| Formula | Case | Method | Remark | Result |
|---|---|---|---|---|
| [Ru(C2H3O2)(OH)(H2O)4]⁺ in aqueous solution | octahedral, doublet, ligand bound by 1 carboxyl O; ligand, in any protonation state: acetate | B3LYP-D4/C-PCM with no outer waters | a structure keeps a stray imaginary mode | Ru–O_carboxyl bond distance 2.014 angstrom; length of the Ru–O(H) bond 1.921 angstrom; minimum Ru–O(H2O) bond distance 2.096 angstrom; length of the longest ruthenium–water bond 2.136 angstrom |
| [Ru(C6H12NO4)(H2O)2]2+ (solvent: water) | octahedral, doublet, ligand bound by 2 alcohol OH, 1 amine N and 1 carboxyl O, protonated at coordinated alcohol O ×2; ligand, in any protonation state: bicinate | B3LYP-D4/C-PCM with no outer waters | - | Ru–O_carboxyl bond distance 1.970 angstrom; bond length from Ru to the ligand's alcohol OH 2.043 Å; Ru-N(amino) bond length 2.068 angstrom; minimum Ru–O(H2O) bond distance 2.116 angstrom; length of the longest ruthenium–water bond 2.146 angstrom |